Calculated properties

Ni$_2$InGa$_2$, (10$\bar{1}$0) surface slab, approximately 11 Å thick, indexed in the ordered unit cell, with Zn on the outermost Ga sites; r2SCAN-L; E$_{vac}$ − E$_F$ 4.52 eV
In$_3$GaAl$_2$P$_6$ in Cm; N12-SX; theoretical widest gap in the density of states around E$_F$ 2.317 eV; theoretical energy of the lowest unoccupied state relative to the highest occupied state 2.317 eV
HfW2TiO8 in Immm, (001) surface, 6.9 Å film; HSE06; theoretical bandgap 0.00 eV
akimotoite (MgSiO$_3$) in R$\bar{3}$, Sb on the Si site, sublattice concentration 1/8; r2SCAN+D3(BJ)-ATM; energy of substitution 7.09 eV
MgRhIn$_2$(001) in Cmcm, film 12.6 angstroms in thickness; HSEsol; E$_{vac}$ − E$_F$ 3.95 eV
Mg$_4$Au$_3$In in R$\bar{3}$m; mBEEF (remark: doubtful: it includes the strain energy of another functional's geometry); heat of formation -0.60 eV/atom
Ta$_{12}$RhAuSb$_2$ in Pmm2; AM05 (remark: doubtful: it includes the strain energy of another functional's geometry); enthalpy of mixing ΔH$_{mix}$ from the P$\bar{4}$m2 end members Ta$_6$RhSb and Ta$_6$AuSb -1.718 meV per atom
Cu$_3$Pt$_2$Ag$_4$ in Fmm2; r2SCAN; crystal density 12.45 g/cc; mean nearest-neighbor separation 2.678 Å; lattice constant a 3.896 Å; b 12.03 Å; c-axis lattice parameter 11.52 Å; average bond length from Pt to its 12 closest atoms 2.748 Å
wolframite-type NiMoO$_4$ in P2/c, Ca on the Mo site, sublattice concentration 1/4; PBEsol (remark: not the ground state); total spin magnetic moment of the cell 4.002 μ_B; largest on-site spin moment 0.794 μ_B
Zr$_5$N$_5$O$_2$ in C2/m, neutral Zr vacancy (next to 4 N and 2 O), 36-atom simulation cell, with respect to the elemental phases; PBEsol; defect formation energy 7.37 eV
CaCl2 in Pbcn, Sc substituting for Ca, 1 in 8; LMBJ; total spin magnetic moment of the cell 1 μ_B; largest on-site spin moment 0.838 μ_B
Sc4TiAs5 in I4/m, neutral As vacancy (next to 4 Sc and 2 Ti), 40-atom cell; r2SCAN+rVV10; DOS near E$_F$ (about ±0.4 eV) 0.362 states/eV per atom